First-principles data

When tetragonal Ba1 Ge1 H2 O4 (I-42d) is calculated with DFT-PBEsol, the ΔE_f is -1.95 eV per atom. When 2H delafossite silver aluminum oxide is calculated with PBE+D3(BJ), the calculated direct gap E_g,dir is 2.406 eV. We ran hybrid DFT (HSE06) on a nanosheet of Hf1 S3 Se1 Sn1 (+1.6% uniaxial strain in its plane, at right angles to a shortest lattice vector) and found that its ionization energy is 7.02 eV. When CuAu-ordered In0.5Ga0.5Sb is calculated with r2SCAN+D4, the lowest zone-center optical phonon frequency (negative if imaginary) is 41.82 1/cm. We ran HSE06@PBE on rhombohedral Al1 Ga2 Lu1 O6 (R3) and found that its calculated direct gap E_g,dir is 5.217 eV. We ran rev-vdW-DF2 on trigonal Mo1 S2 Se2 Ti1 (P3m1) (remark: doubtful) and found that its density of electronic states g(E) within roughly 0.2 eV on either side of the Fermi level is 0.183 states/eV per atom. When SnSi4C5 (I-4m2) is calculated with MACE-MPA-0 (machine-learned potential), the ΔE_f is -0.04 eV per atom. When a nanosheet of Bi2Se3 (bismuth triselenide) is calculated with DFT-PBEsol, the calculated direct gap E_g,dir is 1.212 eV. When trigonal C1 Pb1 Si1 Sn1 (P3m1) is calculated with DFT-PBE, the atomic volume is 22.7 Å³/atom. When tetragonal NbAs (niobium monoarsenide) (I41md) is calculated with PET-OMAD-S (machine-learned potential), the C44 is 76.39 GPa. When monoclinic Al1 Cl8 Ta1 (P2) is calculated with PBE+D3(BJ), the crystallographic density D_x is 2.951 g/cm³, the mean nearest-neighbour distance is 2.221 angstrom, the a is 5.671 angstrom, the unit cell dimension b is 8.088 angstrom, the unit cell dimension c is 6.034 angstrom and the lattice angle β of the conventional cell is 92.09 degrees. When trigonal C5 Si1 (P3m1) is calculated with DFT (r2SCAN), the m_e* is 0.42 m_e.